| Formula | Symmetry | System | Functional | Ionization potential [eV] | measured |
|---|---|---|---|---|---|
| Cu2MgSiTe4 | I-42m | (001) surface plane | DFT-r2SCAN | 4.85 | - |
| (111) Ba<sub>2</sub>HF<sub>3</sub> surface | Pn-3m, #224 | - | DFT-r2SCAN | 4.37 | - |
| (100) PdGeF<sub>6</sub> surface | Fm-3m, #225 | - | DFT-r2SCAN | 8.59 | - |
| (001) Ba<sub>2</sub>Si(BF<sub>4</sub>)<sub>2</sub>F<sub>6</sub> surface | C2/m, #12 | - | DFT-r2SCAN | 10.83 | - |
| rubidium potassium phosphide RbK2P | Fm-3m | (111) surface plane | DFT-r2SCAN | 1.81 | - |
| (10-12) BaSn<sub>2</sub>S<sub>2</sub> surface | P-3m1, #164 | - | r2SCAN+rVV10 | 4.17 | - |
| Sr2CdO2I2 | P21/c | (011) surface | r2SCAN+rVV10 | 5.58 | - |
| (0001) 2H-tungsten diselenide surface | P6<sub>3</sub>/mmc, #194 | - | r2SCAN+rVV10 | 5.22 | ionisation energy 5.3 eV ((0001) face, photoemission) |
| BiMo<sub>2</sub>O<sub>7</sub>(O<sub>3</sub>) | P2<sub>1</sub>/m, #11 | (10-1)-oriented surface | r2SCAN+rVV10 | 6.91 | - |
| (101) Ba<sub>3</sub>Sr<sub>6</sub>La<sub>6</sub>Al<sub>6</sub>Re<sub>4</sub>O<sub>35</sub> surface | Immm, #71 | - | DFT-r2SCAN | 4.27 | - |
| (010) ordered Hg<sub>0.25</sub>Zn<sub>0.75</sub>S surface | Pmn2<sub>1</sub>, #31 | - | DFT-r2SCAN | 6.10 | - |
| (11-1) CeCuSe<sub>2</sub> surface | P2<sub>1</sub>/c, #14 | - | DFT-r2SCAN | 4.49 | - |
| (0001) PoTeSe surface | P-3m1, #164 | - | r2SCAN+rVV10 | 5.56 | - |
| (210) PbPtSe surface | P2<sub>1</sub>3, #198 | - | DFT-r2SCAN | 4.59 | - |
| (010) CsMn<sub>4</sub>AsS<sub>3</sub> surface | Cmcm, #63 | - | DFT-r2SCAN | 2.95 | - |
| (010) GeTcO<sub>4</sub> surface | Pmn2<sub>1</sub>, #31 | - | DFT-r2SCAN | 7.19 | - |